formula; space group; method; result
CeTl₂F₆; Immm; DFT-r2SCAN; "electric field gradient Vzz at Tl -3.70 ×10²¹ V/m²; (Vxx − Vyy)/Vzz at the Tl site 0.48; electric field gradient Vzz at Ce 11.3 ×10²¹ V/m²; (Vxx − Vyy)/Vzz at the Ce site 0.98"
ZnTi₃CN; P3̄m1; DFT-r2SCAN; "electric field gradient Vzz at Zn -9.65 ×10²¹ V/m²; (Vxx − Vyy)/Vzz at the Zn site 0.00; abs(CQ) for Zn 28.5 MHz; highest NQR transition frequency for Zn 8.54 MHz; electric field gradient Vzz at C 0.39 ×10²¹ V/m²; (Vxx − Vyy)/Vzz at the C site 0.00"
MoLu₂O₆; I4₁/acd; DFT-r2SCAN; "electric field gradient Vzz at Lu 13.9 ×10²¹ V/m²; (Vxx − Vyy)/Vzz at the Lu site 0.50; abs(CQ) for Lu 1175 MHz; highest NQR transition frequency for Lu 245 MHz; electric field gradient Vzz at Mo -12.8 ×10²¹ V/m²; (Vxx − Vyy)/Vzz at the Mo site 0.00"
NiCo₃Y₂; R3̄m; DFT-r2SCAN; "electric field gradient Vzz at Y -3.20 ×10²¹ V/m²; (Vxx − Vyy)/Vzz at the Y site 0.00; electric field gradient Vzz at Co -2.12 ×10²¹ V/m²; (Vxx − Vyy)/Vzz at the Co site 0.05; abs(CQ) for Co 21.6 MHz; highest NQR transition frequency for Co 4.62 MHz"